formula, symmetry, case, theory, remark, result
PbS2, -, "(010)-oriented film, thickness of about 10 Å, with substitution of the outermost Pb by Mn", r²SCAN, -, ionization potential 4.79 eV
monoclinic Au3InSbBi, P21/m, -, GAM, doubtful: it includes the strain energy of another functional's geometry, enthalpy of formation 0.14 eV/atom
monoclinic AuAlS2, C2/c, "(001)-oriented surface, 5.8-Å-thick slab", PET-MAD-S 1.6 (machine-learned potential), -, surface energy σ 0.31 J m-2
tetragonal CaZnSi2N4, I-4, -, LDA, -, electron band mass 0.38 m0